Calculations on NaCl-type AlN with 25% Be and 25% Ge substitution on the cation sublattice (stress-free, one quasi-random Al24Be12Ge12N48 cell) with r²SCAN+rVV10 yield a V/N_cation of 16.58 Å^3.